Computed values

Compound; Symmetry; Method; Remark; Excess enthalpy over a mechanical mixture of R-3m VSe2 and R-3m VS2 [meV atom⁻¹]
V4SeS7; R3m; rev-vdW-DF2; doubtful: it includes the strain energy of another functional's geometry; 5.250